{"compound": "otherwise H-saturated Si(110) surface", "system": "band of the twist of SiH2 bonded to Cl and Si (one mode per cell) at the reacting site after the step SiH2Cl2(g) → SiH2Cl* + Cl* (at two bonded surface atoms (bare Si and bare Si)), A_cell = 1.3 nm²", "method": "rev-vdW-DF2", "remark": "not checked against measurements; the product may have lower forms", "infrared intensity (per cell, field normal to the surface) [km/mol]": 1.1}
{"compound": "a-SiO2 with 4.1 surface OH sites per nm²", "system": "band of the Si-H stretch of SiH3 bonded to O (the higher in wavenumber of 2 such; 2 modes per cell) at the reacting site after the step O-H* + SiH3(NiPr2) → O-SiH3* + HNiPr2, A_cell = 1.5 nm²", "method": "r2SCAN+rVV10", "remark": "not checked against measurements; one small patch, and a learned potential made the glass; the product may have lower forms", "infrared intensity (per cell, field normal to the surface) [km/mol]": 63}